Calculated properties

the gas-phase dissociation RuOCl⁻ → RuCl⁻ + O | ωB97M-V//ωB97X-D3(BJ) (remark: not checked against measurements) | energy of dissociation at 0 K: 5.65 eV